Crystal  Space group  Functional  Surface energy [J/m²]
(10-17) AuTi5N4 surface  R-3m, #166  r2SCAN  1.68